First-principles data

| formula | symmetry | case | measured | functional | remark | result |
|---|---|---|---|---|---|---|
| Ge5Te6 | No. 166 | - | - | vdW-DF-cx | - | formation energy -0.08 eV per atom |
| HfTiSi4 | Amm2 | - | - | DFT-r2SCAN | - | shear modulus 108 GPa; Young's modulus 256 GPa |
| SrMgIn3 | I-4m2 | - | - | DFT-PBEsol | - | resistivity at 300 K 20.8 μΩ cm |
| Heusler MnNi2Ge | No. 225 | - | - | DFT-r2SCAN | - | largest atomic moment 3.68 μB; magnetisation 1.06 T; size of the spin polarisation at Fermi level 21 %; lead of parallel spins over the best other order 83 meV per magnetic atom |
| Ag6Mg2Sb | No. 136 | - | - | DFT-r2SCAN | - | volume 18.4 Å³ per atom |
| MnCaC | No. 134 | - | - | DFT-r2SCAN | - | formation energy 0.05 eV per atom |
| BaPd2Sn | Pmmn | - | - | DFT-r2SCAN | - | width of the hyperbolic range of photon energy 1.37 eV; chroma C* 17; lightness L* 77.9; redness a* 1; yellowness b* 17; least plasma energy over polarisations 0.84 eV |
| InVTi2 | No. 63 | - | - | DFT-r2SCAN | - | formation energy -0.17 eV per atom |
| Zn2IrSc3 | No. 65 | - | - | DFT-r2SCAN | - | volume 17.7 Å³ per atom |
| NbTaC2 | No. 166 | - | - | DFT-r2SCAN | - | formation energy -0.67 eV per atom |
| rubidium ozonide | No. 14 | - | - | HSEsol | the magnetic order is undecided | net magnetic moment 0.00 μB per atom |
| CuAlTe2 | I-42d | temperature: 600, carriers: electrons, doping: 19 | CuAlTe2 (chalcopyrite, I-42d): band gap = 2.06 eV (300 K) | r2SCAN's bands with HSE06+D3's correction to the gap (with spin-orbit coupling) | - | calculated band gap with spin-orbit coupling 2.12 eV |